HSE06 hybrid DFT predicts that orthorhombic LiH2PO3 (Pna21, orthorhombic) has a theoretical lowest direct bandgap of 8.95 eV and a theoretical band gap in the presence of spin-orbit coupling of 8.95 eV.
HSE06 hybrid DFT predicts that tetragonal PdRbCs2F6 (I4/mmm, tetragonal) has a theoretical lowest direct bandgap of 2.93 eV.